Calculated properties

crystal; space group; system; method; remark; B0 [GPa]
Zr3Nb3Ir2; Pmm2; -; PET-OMat-S (machine-learned potential); -; 173
Al2 Ni1; Fm-3m; -; LDA; -; 130
Ti2Co3NiSi4; C222; -; PBEsol; -; 192
LiBa4TaNb2O12; I4/mmm; -; MACE-MPA-0 (machine-learned potential); -; 115
Au1 In1 Sn1; C2/m; -; PET-OMat-S (machine-learned potential); -; 47
C15 PuAl2; -; -; PBEsol; not the ground state; 80
Cr1 Hf3 N6 Ta2; P3m1; -; MACE-MPA-0 (machine-learned potential); -; 289
As1 Br1 Sr2; R-3m; in the unit cell of Sr2AsCl; r²SCAN; -; 39